Calculated properties

According to r2SCAN, the (100) surface of SiO2 in P42/mnm (rutile-type structure, 16.7 Å slab, relaxed in the 1×1 cell, cut between atomic planes 0.47 Å apart, with O outermost on both sides) (remark: may be a surface state) has an ionisation potential (vacuum level minus highest occupied level) of 8.90 eV.